Simulation summary

We ran r2SCAN+rVV10 on C17H17N3O in P21 and found that its electric field gradient V_zz at O is -18.2 ×10²¹ V/m², its η_Q(O) is 0.94, its absolute value of eQV_zz/h at the oxygen nucleus is 11.3 MHz and its highest NQR transition frequency for O is 3.01 MHz. We ran r2SCAN + SOC on CrGa2Ir4Sc in P4/mmm and found that its magnetocrystalline anisotropy energy per unit volume is -2.57 MJ/m³ and its magnetocrystalline anisotropy (MCA) is -1.9 meV per magnetic atom.